r2SCAN+rVV10 gives Y₂MnGa₃ in P6₃/mmc, No. 194 a calculated band gap of 0.00 eV.